r²SCAN and HSE06 run on La2CrO2Se2 (space group P-1) finished: strongest IR peak position = 339 1/cm, IIR of the strongest band = 1322 km/mol, total integrated IR intensity = 4596 km/mol, highest polar LO phonon frequency = 542 1/cm